Computed values

VC [Fm-3m] (in tension along [100], other stresses relaxed) was studied in DFT-r2SCAN (remark: past the first instability in r2SCAN), where its true stress σ at a tensile strain of 20% equals 39.1 GPa and its true stress σ at a tensile strain of 22.5% equals 38.0 GPa.